formula	symmetry	theory	volume [Å³/atom]
hexagonal Ba3PbSn12O16	P-6	r2SCANh	19.1
orthorhombic Hf2ZrN4	Cmcm	HSE06	11.9